RPBE//r2SCAN+rVV10 gives the etch step (*Ge)2GeI2 → the surface without it + GeI2(g) (GeI2 leaving; once the site has reacted with 1 HI) on Ge(111) capped by a monolayer of H, one on each topmost Ge (in-plane supercell area: 1.25 nm2) (remark: not checked against measurements; the product is barely a minimum) a reaction energy excluding product desorption of 0.70 eV.

rev-vdW-DF2 predicts that SiH₃Cl* scission to SiH₃* + Cl* on Si-terminated NiSi₂ (111) precovered by 9.5 Cl nm⁻² (periodic surface cell of 1.15 square nanometres) (remark: this method missed its lab check on clean surfaces' barriers; the surface itself rearranges; the layer rearranges into a higher form than its reference, and a lower one may exist) has an activation energy (Ea) relative to the adsorbed reactant state of 2.96 eV, a reverse barrier height, Eb,rev, from products at infinite separation on the surface of 1.77 eV and a transition-state energy referenced to the vapour-phase reactant of 2.71 eV.

rev-vdW-DF2 predicts that parallel bilayer MgI₂ with AbC BcA stacking (atomic planes listed from the bottom, A/B/C for anions and a/b/c for cations) (remark: not checked against measurements; sensitive to the choice of valence shells) has an E − E(AbC AbC) of 3.62 meV per unit cell and an interlayer distance between facing atomic planes of 3.525 angstrom.

HSE06 predicts that substitutional Cu on the Ge site (CuGe) in rutile germanium dioxide (charge 0, spin 3/2, about Cs symmetry, nucleus: O with 2 Ge at 1.97 to 2.02 Å and 1 Cu at 1.98 Å, 1.98 Å from the atom with the most spin) has a principal component of A(¹⁷O) with the smallest absolute value of -3.76 MHz, an intermediate-magnitude principal value of the ¹⁷O hyperfine tensor of 15.1 MHz, a largest-magnitude principal value of the ¹⁷O hyperfine tensor of -111 MHz and a core spin-polarisation contribution to A_iso(¹⁷O) of 41.2 MHz.

HSE06 on r2SCAN geometries predicts that an O atom (bonded to 1 In, 2 Ga and 1 Zn; to 2 In and 1 Ga without the defect; 2.57 Å from the defect) at an O vacancy with one H 3.6 Å away (charge -1; as H on metal; the missing O was bonded to 2 In and 1 Ga; the metals nearest to the vacant site are Zn at 1.5 Å, In at 1.9 Å, Zn at 2.1 Å, Zn at 2.6 Å and Ga at 3.0 Å) in amorphous InGaZnO4 (cooled at 270 K/ps) (remark: such values missed their lab check; a learned potential made the glass; metals trap two of the electrons, and in HSE06 such forms are almost never as stable as charge +1; includes a lasting rearrangement of the glass) has a ¹⁷O quadrupolar coupling constant C_Q of -1.87 MHz.

r2SCAN predicts that magnesium-doped silicon (Fd-3m) with a substitutional dopant concentration of 3.9×10²⁰ cm⁻³ (0.781 at.%) (neutral dopants arranged periodically, fixed undoped r2SCAN cell, without spin-orbit interaction) (remark: not checked against measurements; its carriers are neither clearly free nor bound; the valence band edge is ill-defined) has a theoretical VBM-referenced mean energy of the in-gap impurity band (IB) for minority spin of 0.33 eV, a theoretical low-energy edge of the spin-minority impurity band (IB) in the forbidden gap, measured from the VB top of 0.22 eV, a theoretical height of the minority-spin in-gap dopant band top above the VB edge of 0.46 eV, a minority-spin in-gap impurity band filling of 6 %, a Mg character of the minority-spin in-gap impurity band of 6 % and a weight of the minority-spin in-gap impurity band on the neighbors of Mg of 35 %.

harmonic transition-state theory on optB88-vdW//rev-vdW-DF2 predicts that Ru(cyclo[CH₂CHCHCHCHCH])(a) → Ru(a) + cyclo[CH₂CHCHCHCHCH](a) on the Ru(10-15) facet precovered by O at 11.8 per nm² (periodic surface cell of 1.35 square nanometres) (remark: the same calculation in rev-vdW-DF2 missed its lab check on clean surfaces' barriers; the layer rearranges into a higher form than its reference, and a lower one may exist; the barrier may be too high, as the path starts above the reactants' lowest state; the search may have missed a lower arrangement of the layer; a lower path may have been missed; only an estimate, as no saddle converged) has a log10 k_fwd (s⁻¹) at 200 °C of -3.4, a log10 k_fwd (s⁻¹) at 300 °C of -0.6 and a log10 k_fwd (s⁻¹) at 400 °C of 1.4.

optB88-vdW//rev-vdW-DF2 gives CH₃OH* → CH₃* + OH* on Mo(110) precovered with 8.9 Cl atoms/nm² (periodic surface cell of 1.12 square nanometres) (remark: not checked against measurements; the layer rearranges into a higher form than its reference, and a lower one may exist) a reaction energy at infinite separation of the adsorbed species of -0.25 eV.